DFT results

At the MACE-MPA-0 (machine-learned potential) level, perovskite GaO3Y in Pnma, #62 shows a formation enthalpy of -2.85 eV/atom.